{"formula": "niobium carbide", "sg": "Fm-3m, #225", "case": "B at a vacancy trap on the C sublattice, B at a site neighboring 6 Nb", "xc": "r²SCAN", "shortest B-Nb distance [Å]": 2.26, "distance of B from the nearest ideal C site (a vacated one) [Å]": 0.00}